Computed values

HSE06+D3(BJ) predicts that Si substituting for Ga (site 4 of 5) in In3Ga5Se6S2 in Pm (1 in 10) (remark: doubtful) has a M_tot per cell of 0.500 μB and a largest local spin magnetic moment μ_spin of 0.049 μB. DFT-PBEsol predicts that SrLi2Se2 in P-3m1 has a mean atomic volume of 22.5 A^3/atom. DFT-r2SCAN gives LiCaCl3 in R3c a lattice constant a of 6.670 Å and a c of 18.20 Å. HISS+SOC predicts that MoTe2 in P-6m2 (remark: doubtful) has an effective mass of electrons of 0.59 mₑ.